DFT results

H2PO4⁻-induced splitting of Si(CH3)(NH2)2-NHSiH3 (SiCN model cluster) at its Si–N bond under aqueous conditions (3 additional explicit water molecules, 1 M etchant, associative mechanism) was studied in ωB97M-V/SMD//B3LYP-D4 (remark: this method missed its lab check; probably overstates the barrier, as another protonated group would leave first; ωB97M-V's Si-N barriers are far below those from measured etch rates), where its activation free energy at 25 °C (largest rise from the reactants or any earlier minimum, on or off the pathway) equals 38.9 kJ/mol and its log10(k_Eyring/s⁻¹) per bond at 25 °C with 1 mol/L etchant equals 6.0.

Within ωB97M-V/SMD//B3LYP-D4, aqueous Si-O hydrolysis of low-k OSG (cluster model Si(CH3)2(OH)-OH) (competing direct path, no adduct formed, not the lowest path found, 3 extra explicit waters, pure water) (remark: this method missed its lab check) is found to have a Gibbs free energy barrier at 25 °C (largest rise from the reactants or any preceding minimum) of 137.1 kJ/mol.

Within PBE0-D3(BJ)/SMD//B3LYP-D4, the aqueous-phase H2O2 oxidation of the SiH2(SiH3)-SiH3 cluster model of Si at its Si-Si bond (multistep oxidation in 1 M etchant with 2 extra explicit solvent waters) (remark: this method missed its lab check) is found to have a Gibbs free energy barrier at 25 °C (largest rise from the reactants or any preceding minimum) of 122.0 kJ/mol and a log10(k_Eyring/s⁻¹) per bond at 25 °C with 1 mol/L etchant of -8.6.

Within LC-ωPBE-D3(BJ)/SMD//B3LYP-D4, the H3PO4-induced splitting of the Si–N bond in a water-solvated silicon nitride cluster (Si(NH2)2(OH)-NHSiH3) (3 extra explicit H2O, [etchant] = 1 M, second alternative to the lowest path found, associative) (remark: this method missed its lab check; ωB97M-V's Si-N barriers are far below those from measured etch rates) is found to have a Gibbs free energy barrier at 25 °C (largest rise from the reactants or any preceding minimum) of 55.9 kJ/mol.

Within LC-ωPBE-D3(BJ)/SMD//B3LYP-D4, H3PO4-assisted hydrolysis of the Si–O bond in the silicon oxynitride cluster model Si(OH)3-OSi(NH2)3 in aqueous solution (3 additional explicit water molecules, 1 M etchant, associative pathway, not the lowest path found) (remark: this method missed its lab check) is found to have a Gibbs free energy barrier at 25 °C (largest rise from the reactants or any preceding minimum) of 80.8 kJ/mol.

the aqueous cleavage of the Si-O bond of Si(OH)3-OH by water (helped by ethylenediamine) (3 further explicit waters, etchant at 1 mol/L, associative path) was studied in PBE0-D3(BJ)/SMD//B3LYP-D4 (remark: this method missed its lab check), where its Gibbs free energy barrier at 25 °C (largest rise from the reactants or any preceding minimum) equals 55.9 kJ/mol and its log10(k_Eyring/s⁻¹) per bond at 25 °C with 1 mol/L etchant equals 3.0.

Ge–Ge bond breaking in Ge(GeH3)3–GeH3 by hydrolysis under acid (H3O⁺) in aqueous medium, a molecular model of germanium (3 further explicit H2O molecules, [etchant] 1 M, other than the lowest path found, dissociative pathway) was studied in ωB97M-V/SMD//B3LYP-D4 (remark: this method missed its lab check; rough, as a constrained structure stands in for a saddle; ωB97M-V's barriers for Ge and SiGe are far above those from measured etch rates), where its Gibbs free energy barrier at 25 °C (largest rise from the reactants or any preceding minimum) equals 193.6 kJ/mol.

the aqueous etching reaction in which HF acts with HCl to split the Si–N bond of Si(OH)2F-NHSiH3 (a model cluster for Si3N4) (3 more waters included explicitly, 1 mol dm⁻³ etchant with its components already associated, proceeds associatively) was studied in ωB97M-V/SMD//B3LYP-D4 (remark: this method missed its lab check; ωB97M-V's Si-N barriers are far below those from measured etch rates), where its Gibbs free energy barrier at 25 °C (largest rise from the reactants or any preceding minimum) equals 29.9 kJ/mol and its log10 of the reaction rate per bond in 1/s from the Eyring equation at 25 °C with the preassociated etchant complex at 1 M equals 7.5.

Within PBE0-D3(BJ)/SMD//B3LYP-D4, the aqueous-phase scission of the Si-O linkage by HF in the Si(CH3)(OH)2-OSiH3 cluster representing a low-κ SiCOH dielectric (6 additional explicit water molecules, 1 M etchant, associative pathway, not the lowest path found) (remark: this method missed its lab check) is found to have a Gibbs free energy barrier at 25 °C (largest rise from the reactants or any preceding minimum) of 62.3 kJ/mol.

the aqueous cleavage of the Y-O bond of YCl2(H2O)-OY(OH)2(H2O) (a cluster model of Y2O3) by HF2⁻ (3 further explicit waters, etchant at 1 mol/L, an alternative to the lowest path found, a path on which the metal first binds the new group) was studied in PBE0-D3(BJ)/SMD//B3LYP-D4 (remark: this method missed its lab check; the metal has fewer neighbors than in many solids, so may react far more easily than its film; the metal may hold too few waters; ωB97M-V's barriers on metals are below measured ones; forms with a further bridge, which can be much lower, were left out), where its Gibbs free energy barrier at 25 °C (largest rise from the reactants or any preceding minimum) equals 57.0 kJ/mol.

SiF3–OSiH3 + H2O (aqueous Si–O cleavage, SiO2 cluster model) (6 additional explicit water molecules, pure water, associative mechanism) was studied in PBE0-D3(BJ)/SMD//B3LYP-D4 (remark: this method missed its lab check; rough, as its top isn't a saddle), where its activation free energy at 25 °C (largest rise from the reactants or any earlier minimum, on or off the pathway) equals 27.7 kJ/mol and its log10(k_Eyring/s⁻¹) per bond at 25 °C in pure water equals 7.9.

the wet-etch step in which aqueous H3O⁺ breaks the Si-Br bond of Si(SiH3)3-Br (a model cluster for silicon previously etched with a halogen) by acid hydrolysis (4 additional explicit water molecules, 1 M etchant, associative mechanism) was studied in LC-ωPBE-D3(BJ)/SMD//B3LYP-D4 (remark: this method missed its lab check; rough, as its top isn't a saddle; probably too high, as the hydronium must stay beside the bond), where its Gibbs free energy barrier at 25 °C (largest rise from the reactants or any preceding minimum) equals 48.9 kJ/mol and its log10(k_Eyring/s⁻¹) per bond at 25 °C with 1 mol/L etchant equals 4.2.